Within G0W0@ωB97X-D3(BJ)//ωB97X-D3(BJ), gaseous In(vinyl)3 (name: trivinylindium) (remark: not checked against measurements) is found to have a negative of the energy of occupied level 8 relative to vacuum, counted from the highest, degenerate levels grouped of 15.6 eV, a negative of the energy of occupied level 9 relative to vacuum, counted from the highest, degenerate levels grouped of 18.5 eV, a negative of the energy of occupied level 10 relative to vacuum, counted from the highest, degenerate levels grouped of 18.6 eV, a negative of the energy of occupied level 11 relative to vacuum, counted from the highest, degenerate levels grouped of 23.4 eV, a negative of the energy of occupied level 12 relative to vacuum, counted from the highest, degenerate levels grouped of 23.9 eV and a negative of the energy of occupied level 13 relative to vacuum, counted from the highest, degenerate levels grouped of 24.2 eV.